DFT results

Formula & Symmetry & Case & Theory & Remark & Long-time d-shell moment in the paramagnet (maximum over sites) [μ_B] & Maximum short-time (τ = 0) d-shell moment [μ_B] \\
\hline
Fe2 O1 S2 Sr1 & Pmmn & iron-site gallium, 25% Ga & PBEsol+DMFT & not the ground state & 3.286 & 3.374 \\